{"formula": "PdNi2Si4", "sg": "R-3m, no. 166", "xc": "DFT-r2SCAN", "magnetization M [μB/atom]": 0.0}
{"formula": "Ca2AuP", "sg": "R-3m", "xc": "r2SCAN+rVV10", "bulk modulus [GPa]": 43}
{"formula": "Ta7NbW4", "sg": "Immm", "case": "(100) surface", "xc": "r2SCAN+rVV10", "WF [eV]": 4.9}
{"formula": "Nb4Tl4O13", "sg": "F-43m, no. 216", "xc": "r2SCAN+rVV10", "largest local moment [μ_B]": 0.56, "magnetic polarization J [T]": 0.08, "modulus of the electron spin polarization P(EF) [%]": 12}